Computed values

Au2RuF8 (P-1) was studied in r2SCAN+rVV10 (remark: has imaginary modes; may be too low, without LO-TO splitting), where its maximum phonon frequency equals 678 cm-1.
Within r2SCAN+U, Sr2CoIrO6 (P-1) is found to have an atomic volume of 12.3 Å³/atom.